| compound | symmetry | system | functional | result |
|---|---|---|---|---|
| α-SrSiO3 | C2/c | -0.5% biaxial strain in the (010) plane | PBE0 | theoretical lowest direct band-gap energy E_dir 7.225 eV |
| Mo3 Pt1 S7 Te1 | Pm | uniaxial strain ε = -2.4% along [100] | r2SCAN+D3(BJ) | unit cell dimension a 5.514 Å; cell parameter along the b axis 3.338 Å; lattice constant c 12.79 Å; ρ_calc 5.920 g cm⁻³; average nearest-neighbour interatomic distance 2.391 Å; d_min(Te–first shell) 2.699 Å |